Calculated properties

At the DFT (PBEsol) level, wurtzite GaN co-doped with Ca (8.33% of cation sites) and Zr (8.33% of cation sites) ((0001) film, -2% biaxial strain, one Ga40Ca4Zr4N48 SQS, single-domain) (remark: not checked against measurements) shows an elastic tensor component C11 of 302 GPa, an elastic tensor component C12 of 147 GPa, an elastic tensor component C13 of 113 GPa, an elastic tensor component C33 of 317 GPa and an elastic tensor component C44 of 67 GPa.
According to r2SCAN+rVV10, polar orthorhombic ZrO2 (space group 29) with cation-site Ba at 3.12% and compensating O vacancies on 1.56% of the O sublattice ((001) film, +1% biaxial strain, Zr31BaO63 SQS cell, single domain, axis 1 = long axis, axis 3 ∥ P (fluorite reference)) (remark: not checked against measurements) has an elastic tensor component C11 of 306 GPa, an elastic tensor component C22 of 341 GPa, an elastic tensor component C33 of 338 GPa, an elastic tensor component C23 of 107 GPa, an elastic tensor component C13 of 88 GPa and an elastic tensor component C12 of 104 GPa.
At the DFT (r2SCAN) level, polar orthorhombic (Pca2_1) HfO2, Mo on 6.25% of cation sites, compensating cation vacancies on 3.12% of cation sites (zero stress, single Hf29Mo2O64 SQS, single domain, axis 1 ∥ long axis, axis 3 ∥ P (fluorite reference)) (remark: not checked against measurements) shows an elastic tensor component C11 of 274 GPa, an elastic tensor component C22 of 348 GPa, an elastic tensor component C33 of 350 GPa, an elastic tensor component C23 of 104 GPa, an elastic tensor component C13 of 69 GPa and an elastic tensor component C12 of 94 GPa.
At the r2SCAN+rVV10 level, cation-codoped polar orthorhombic Hf0.5Zr0.5O2 containing La (6.25% of cation sites) and Ta (6.25% of cation sites) (zero stress, single Hf14Zr14La2Ta2O64 SQS, single domain, axis 1 ∥ long axis, axis 3 ∥ P (fluorite reference)) (remark: not checked against measurements) shows an elastic tensor component C11 of 356 GPa, an elastic tensor component C22 of 388 GPa, an elastic tensor component C33 of 366 GPa, an elastic tensor component C23 of 130 GPa, an elastic tensor component C13 of 109 GPa and an elastic tensor component C12 of 144 GPa.